Simulation summary

Crystal, Symmetry, Theory, m*_DOS (electrons) [m₀], Effective DOS Nc (T = 300 K) [cm^-3], Separation between the lowest conduction band and the next one of the same spin [eV], Hole eff. mass [m₀], Valence band DOS mass [m₀], Hole effective density of states (Nv) at 300 K [cm^-3]
Li₃Mg₂PuO₆, "C2/m, monoclinic", DFT (r2SCAN), 22, 2.5e+21, 0.40, 12, 9.3, 7.1e+20